At the B3LYP-D4/C-PCM level, the 1st TS for In-O cleavage with HF₂⁻(aq) as the etching species and the InCl₂(H₂O)-OIn(OH)₂(H₂O) cluster standing in for In₂O₃ (3 further explicit waters, etchant at 1 mol/L, a path on which the metal first binds the new group; at this point: In-F forms) shows a d(In–O) for the bond to the leaving group of 2.171 Å, an imaginary frequency magnitude of 95 cm^-1, an In-F distance (forming bond) of 2.974 Å and an angle between the incoming and leaving groups at the reaction center of 85 deg.